Within PET-MAD-S 1.6 (machine-learned potential), AlInN2 in P-4m2 is found to have a cell volume per atom of 13 A^3/atom.
Within r2SCAN, ordered ScAgAl$_{0.5}$Ga$_{0.5}$ in Amm2 is found to have a density of states within about 0.4 eV of the Fermi energy of 0.608 states/eV per atom and a maximum phonon frequency at Γ (simulation cell) of 310.3 cm^-1.
Within mTASK, Ag2HgSiS2Se2 in Fmm2 is found to have a calculated E$_{g}$^dir of 1.245 eV.
GaBiTe$_{2}$ in R$\bar{3}$m was studied in HSE06, where its calculated bandgap equals 0.4 eV.
SrMg2InAl in I4mm was studied in PET-OMAD-S (machine-learned potential) (remark: without LO-TO splitting), where its top zone-centre optical mode equals 278 cm^-1.
Li2YScSe3S in Pm was studied in r2SCAN (remark: doubtful), where its effective mass of electrons equals 0.55 mₑ.
Within optPBE-vdW, Mg$_{6}$Ga$_{2}$N in Fm$\bar{3}$m is found to have a cell volume per atom of 18 A^3/atom.
LuIn$_{2}$AuO$_{6}$ in P$\bar{1}$ was studied in HSE06 (remark: doubtful), where its hole effective mass (harmonic mean over directions) equals 1.367 mₑ.
Within PBEsol, Mg$_{2}$BeS$_{3}$ in Cc (+4.5% [010]/[001] shear strain) is found to have an ε(0) of 7.
Within LDA, Ta$_{2}$NbRu in Fm$\bar{3}$m is found to have a formation energy of -0.3 eV atom⁻¹.
Ba3Br2Cl4 in Amm2 was studied in HSE06 (remark: doubtful: it includes the strain energy of another functional's geometry), where its mixing energy relative to BaBr$_{2}$ and BaCl$_{2}$ in the P$\bar{6}$2m structure equals 33.52 meV atom⁻¹.
Ga$_{4}$AlBN$_{6}$ in R3 (under uniaxial strain of -1% in the [0001] direction) was studied in DD-r²SCANH, where its calculated bandgap equals 4.8 eV.
Within HSE06, hafnium orthosilicate (HfSiO$_{4}$) in P4/nbm is found to have a calculated E$_{g}$^dir of 5.741 eV.
Within r2SCAN, MoNi$_{2}$Al in P4/mmm is found to have a ρλ product along [001] of 10.64 10⁻¹⁶ Ω m².
Pd$_{5}$Sn in C2 was studied in r²SCAN+SOC, where its density of states within about 0.2 eV of the Fermi energy equals 0.577 states/eV per atom.
GaAl$_{5}$P$_{3}$As$_{3}$ in Pmm2 was studied in PBEsol (remark: without LO-TO splitting), where its top zone-centre optical mode equals 434 cm^-1.
Within PET-OMat-S (machine-learned potential), PtPdTl in C2/m is found to have a formation energy of -0.1 eV atom⁻¹.
Within r²SCAN+rVV10, HfSeTe in P3m1 (biaxially strained by +3% in the (0001) plane) is found to have a calculated bandgap of 0.5 eV.
Si$_{5}$Ge in P2$_{1}$ was studied in PBEsol, where its ε(0) equals 26.
V5RhGa2 in P-4m2 was studied in MACE-MPA-0 (machine-learned potential), where its cell volume per atom equals 14 A^3/atom.
Within SevenNet-l3i5 (machine-learned potential), CaGeO3 perovskite in Pnma (+1% uniaxial strain along [001]) is found to have an elastic strain energy of 0.761 meV atom⁻¹ and an axial stress under uniaxial loading (tensile positive) of 2.274 GPa.
Within r2SCAN, CdHg$_{5}$S$_{2}$Se$_{4}$ in P1 (biaxially strained by +0.5% in the (001) plane) is found to have a longest Se–neighbour distance in the first coordination sphere of 2.683 Å and an out-of-plane strain normal to (001) of -0.554 %.
ordered MgS$_{0.5}$Se$_{0.5}$ in I$\bar{4}$2d was studied in PBEsol, where its lowest Γ-point phonon frequency excluding acoustic modes (imaginary reported as negative) equals 85.98 cm^-1, its lattice thermal conductivity (κ$_{xx}$ + κ$_{yy}$ + κ$_{zz}$)/3 at 300 K equals 10.67 W/(m K), its lattice thermal conductivity κ$_{⊥}$ (normal to c) at 300 K equals 10.73 W/(m K), its lattice contribution to the c-axis thermal conductivity at 300 K equals 10.53 W/(m K) and its Tr(κ$_{L}$)/3 at 300 K with zero isotopic mass variance equals 11.10 W/(m K).
antiperovskite Sr$_{3}$SnO (under uniaxial strain of -1.6% in the [001] direction) was studied in HSE12, where its calculated bandgap equals 0.2 eV.